| Crystal | Symmetry | Case | Method | Surface energy per unit area [J m-2] |
|---|---|---|---|---|
| cubic TmS | Fm3̄m | (1 0 0) face | r2SCAN+rVV10 | 0.88 |
| FeSi-type MnSi | - | (1 0 0) face | DFT-r2SCAN | 1.86 |